Calculated properties

Ba<sub>3</sub>Fe<sub>2</sub>O<sub>5</sub>Te (No. 123), N<sub>O</sub> (site 2 of 2), 1 of 15 replaced; DFT-PBEsol (remark: not the ground state); electronic DOS in a window of about ±0.4 eV centered on the Fermi energy: 0.492 states/eV per atom; spin polarisation of the electronic states near the Fermi level: -25.79 %; total spin moment per cell: 21.89 μB; largest atomic spin magnetic moment: 3.168 μB
(10-10) Ru<sub>3</sub>Co surface (No. 194), 9.1-Å-thick slab; PBEsol+SOC; work function φ: 5.0 eV